With DFT (r2SCAN), we obtain for an Y substitutional on W in WSi2 [No. 139] (rich limits set by the pure elements or spontaneous vacancies, ignoring other compounds) (remark: not checked against measurements; may not be converged with the cell's size) a defect formation energy of dissolved Y, W-rich chemical potentials, bulk Y reference of 3.08 eV and a defect formation energy of dissolved Y, Si-rich chemical potentials, bulk Y reference of 2.15 eV. Calculations on Be on Ru's site in RuAl [Pm-3m] with RPBE on r²SCAN geometries (remark: not checked against measurements) yield a defect formation energy of dissolved Be, chemical potentials fixed by bulk Be and bulk Ru of 0.84 eV. Calculations on a Pd substitutional on C in ZrC [No. 225] with optB86b-vdW on r²SCAN geometries (remark: not checked against measurements) yield a Pd impurity formation energy, referenced to bulk Pd and diamond of 3.47 eV. With PBEsol on r²SCAN geometries, we obtain for Re on Si's site in NbSi2 [P6222] (rich limits set by the pure elements or spontaneous vacancies, ignoring other compounds) (remark: not checked against measurements) a defect formation energy of dissolved Re, Nb-rich chemical potentials, bulk Re reference of 1.71 eV and a defect formation energy of dissolved Re, Si-rich chemical potentials, bulk Re reference of 2.69 eV. Calculations on Zn on a lattice site in Re [No. 194] with optB86b-vdW on r²SCAN geometries (remark: not checked against measurements) yield a dissolution energy of Zn, referenced to bulk Zn of 0.81 eV. Calculations on an extra Ti atom in organosilicate glass (SiCOH) with one methyl group to each Si (charge +1, Fermi level at mid-gap, mean over cells' lowest sites) with r²SCAN+rVV10 on r²SCAN geometries (remark: not checked against measurements; the glass is a bond-switching model) yield an E_sol (ref. bulk Ti) of 1.54 eV and a solution energy relative to a free titanium atom of -3.33 eV. Calculations on a single interstitial W atom in a-Si3N4 (charge +3, Fermi level at mid-gap, mean over cells' lowest sites) with PBEsol on r²SCAN geometries (remark: not checked against measurements; a learned potential made the glass; the guest binds to a flaw of the glass in some cells; the glass settled further in some cells) yield an E_sol (ref. bulk W) of 4.72 eV and a solution energy relative to a free tungsten atom of -4.42 eV. Calculations on the bound P–vacancy pair, with the vacancy on the C site, in WC [No. 187] (P next to 6 W and 8 C, including the vacancy's formation, P taken from PH3 with release of H2, removed C referred to the pure element) with r²SCAN+rVV10 on rescaled r²SCAN geometries (remark: not checked against measurements) yield a solution energy without ZPE correction of 0.97 eV and a solution energy with zero-point vibrational energy (ZPVE) evaluated at the r2SCAN level of 0.83 eV.